compound; space group; case; method; computed smallest direct gap [eV]
C6H4BrNO; P2_1; external pressure of 2 GPa; HSE06+D3; 2.573